When the (100) surface of U2Ir2Sn in P4/mbm (11.4 Å film) is calculated with PBEsol, the density of states within about 0.2 eV of the Fermi level is 2.220 states/eV per atom, the spin polarisation near the Fermi level is 60.08 % and the largest spin moment on one atom is 1.917 μB.

When the (100) surface plane of tetragonal intermetallic SrLa2Sn2 in P4/mbm (4.5 Å thick layer) is calculated with LDA, the density of states within about 0.2 eV of the Fermi level is 1.191 states/eV per atom.

When a (001) thin film of intermetallic Ta2Pt4Ni3 (~8 Å thick, indexed on the ordered crystal's axes) is calculated with v2-sregTM, the density of states within about 0.2 eV of the Fermi level is 0.964 states/eV per atom.

When the (101) surface plane of tetragonal intermetallic Zr3NbCu2 in P4/mmm (9.3 Å thick layer) is calculated with r²SCAN+D3(BJ)-ATM, the density of states within about 0.2 eV of the Fermi level is 1.174 states/eV per atom.